{"formula": "bare Ru(0001) surface", "case": "surface Ru atom (bonded to 9 Ru, and to O and C of the adsorbate; level with the adsorbate-free surface's top heavy atom) beside reacted tricarbonyl(2,3-dimethylbutadiene)ruthenium (split into C8H10O2Ru (on Ru) and CO (on Ru)), adsorbate coverage of 0.99 per nm²", "xc": "r²SCAN+rVV10", "remark": "other products may be lower", "shortest bond length Ru-Ru [Å]": 2.58, "longest bond length Ru-Ru [Å]": 2.79, "bond length Ru-O (to the adsorbate) [Å]": 2.17, "bond length Ru-C (to the adsorbate) [Å]": 2.36}